DFT results

We ran harmonic transition-state theory on RPBE//rev-vdW-DF2 on the reaction MoCpCl* → Mo(Cp)* + Cl* on Mo(110) and found that its log10(k$_1$/s⁻¹), forward step, T = 200 °C is 8.5, its log10(k$_1$/s⁻¹), forward step, T = 300 °C is 9.3, its log10(k$_1$/s⁻¹), forward step, T = 400 °C is 9.9 and its log10 of the reverse rate constant in s⁻¹ at 300 °C, per site at unit coverages is 10.6. We ran r2SCAN+rVV10 on restructured a-Al$_2$O$_3$ with F after substituting 2 F for each of 1.8 O atoms per nm² (in-plane supercell area: 1.11 nm2) (remark: a rebuilt layer, which a real surface needn't reach; one patch of a glass that a learned potential made) and found that its vacuum potential energy step change from the unmodified surface, relative to the deep-slab potential is 0.39 eV. We ran r2SCAN+rVV10 on the reaction RuO4 → RuO3* + O* at a full inhibitor layer of pyridine (bound by pyridine → pyridine*; 2.5 per nm²) on bare Ru(0001) (1.57 nm² cell) (remark: not checked against measurements; other bonds change too) and found that its ΔE$_r$ for forming the adsorbed products from the non-interacting reactants is -3.53 eV. When the etch reaction SrF2(s) + 2 Hacac(g) → Sr(acac)2(g) + 2 HF(g) of bulk solid SrF$_2$ (Fm-3m) is calculated with r2SCAN+rVV10, the overall ΔE per removed atom is 3.65 eV. When W-doped nonpolar orthorhombic Hf$_{0.5}$Zr$_{0.5}$O$_2$ (Pbcn) with 12.5% W and 6.25% compensating vacancies, both as fractions of the cation sites (stress-free, Zr$_{14}$Hf$_{12}$W$_4$O$_{64}$ SQS supercell, one configuration) is calculated with r2SCAN+rVV10, the mean net Bader charge of W is 3.16 e, the mean net Bader charge of Hf is 2.73 e, the mean net Bader charge of Zr is 2.69 e and the mean net Bader charge of O is -1.30 e. We ran DD-RSH-CAM on a substitutional C impurity at the Hf site in t-hafnium(IV) oxide (remark: this charge state isn't settled) and found that its distance between C and its nearest neighbor O in the +4 charge state is 1.25 Å, its Δr(C) from the lattice site, q = +4 is 1.45 Å, its distance between C and its nearest neighbor O in the +3 charge state is 1.25 Å, its Δr(C) from the lattice site, q = +3 is 1.35 Å, its distance between C and its nearest neighbor O in the 0 charge state is 1.25 Å and its Δr(C) from the lattice site, q = 0 is 1.36 Å. When N on O's site in amorphous In-Zn oxide (In:Zn = 1:2) (at an O site originally bonded to Zn at 1.95 Å, Zn at 1.98 Å, In at 2.17 Å, In at 2.28 Å) is calculated with HISS (remark: a learned potential made the glass; not checked against measurements, and a related check on crystals missed; a single hole may be bound too weakly; one site in one model), the (+/0) defect level below the bottom of the conduction band is 1.11 eV, the (0/-) defect level below the bottom of the conduction band is 0.46 eV, the (+/0) defect level above the top of the valence band is 1.82 eV and the (0/-) defect level above the top of the valence band is 2.47 eV. When Lu-doped wurtzite Al$_{0.75}$Sc$_{0.25}$N with Lu on 8.33% of cation sites (0 GPa, one Al$_{32}$Sc$_{12}$Lu$_4$N$_{48}$ quasirandom supercell, lowest of the unconstrained ferroelectric switching paths found, 48 formula units) is calculated with r2SCAN (remark: not checked against measurements), the polarisation switching barrier is 64.9 meV per formula unit.